Calculated properties

NiFe2Cl6 (C2/c) | r2SCAN+U+rVV10 | formation energy: -1.05 eV atom⁻¹
ZnGa2TiO6 (C2/m) | DFT (r2SCAN) | formation energy: -2.34 eV atom⁻¹
Si3B4 (P1) | DFT (r2SCAN) | magnetic moment: 0.00 μB/atom
SrTi3O4 (Immm) | r2SCAN+U | maximum on-site magnetic moment: 0.59 Bohr magnetons | saturation magnetization: 0.00 T
Ru3S5F2 (P2_1) | r2SCAN+rVV10 | maximum on-site magnetic moment: 1.02 Bohr magnetons | saturation magnetization: 0.00 T | E(lowest non-FM order) − E(FM): -7 meV per magnetic atom
MgCo2Sn (Fm-3m) | DFT (r2SCAN) | formation energy: 0.04 eV atom⁻¹
TiTc (Pm-3m) | DFT (r2SCAN) | formation energy: -0.53 eV atom⁻¹
ScBe4C2N (P2_1/m) | DFT (r2SCAN) | average volume per atom: 7.9 A^3/atom
CdAl3Sb5 (P6_3/mmc) | r2SCAN+rVV10 | magnetic moment: 0.00 μB/atom
V2O5 (vanadium(V) oxide) (C2/m) | r2SCAN+rVV10 | mass density: 3.50 g/cm3 | signed distance to the hull of all other phases (positive above): 15 meV/atom | cohesive energy Ec: 5.94 eV atom⁻¹; vs experiment: V2O5 (Pmmn): cohesive energy = 5.6292 eV per atom (0 K); V2O5 (rhombic, Pmmn): density = 3.357 g/cm³ (291 K)
NiCuCd2Zn2 (C2/m) | r2SCAN+rVV10 | G: 50 GPa | Young's modulus E: 132 GPa
RbU2O6 (P4mm) | DFT (r2SCAN) | magnetic moment: 0.00 μB/atom
hexagonal tungsten bronze-type aluminium fluoride | the RPA on two polymorphs | random phase approximation correction to the energy above the starting structure: 0.0 meV/atom | ΔE_RPA relative to the initial structure: 0.0 meV/atom | lowering of the energy above the initial structure by the random-phase approximation (RPA): 0.0 meV/atom
MnSiO3 (manganese metasilicate) (R-3), transition: Néel | HSE06 fit to orders, Monte Carlo | T_N (HSE06, fit to magnetic configurations): 157 K; vs experiment: MnSiO3 (rhodonite, P-1): Néel temperature = 7 K
BaMgS2 (001) surface (Pnma) | DFT (r2SCAN) | VBM depth below vacuum: 5.67 eV
MnZn2As2 (Ibam) | DFT (r2SCAN) | magnetic moment: 0.00 μB/atom